Calculated properties

A hydroxyl's H at interstitial H (charge -1; with two electrons trapped on metals) in non-crystalline In–Ga–Zn oxide with [In]:[Ga]:[Zn] = 1:1:4 was studied in LAK on r2SCAN geometries (remark: such values missed their lab check, which had only other elements; a learned potential made the glass; most sites may ionize in a larger cell; some sites aren't minima in HSE06; some sites include a lasting rearrangement of the glass; most sites are probably less stable than at charge +1), where its size of the quadrupole coupling C_Q of ²H (mean over the 4 sites where its O is bonded to 1 In and 2 Zn) equals 0.228 MHz and its size of the quadrupole coupling C_Q of ²H (mean over the 7 sites where its O is bonded to 3 Zn) equals 0.221 MHz. Within HSE06 on r2SCAN geometries, an H on metal at an O vacancy holding one H (charge +1) in amorphous oxide of In and Zn in the atomic ratio 1:5 (remark: such values missed their lab check, which had only other elements; a learned potential made the glass; some sites include a lasting rearrangement of the glass) is found to have a size of the quadrupole coupling C_Q of ²H (mean over the 3 sites where it's bonded to 3 Zn) of 0.041 MHz.